Within HSE06 hybrid DFT, Sc3NiZn2(110) surface (P4/mmm) (film thickness 9.1 Å) is found to have a work function of 3.7 eV.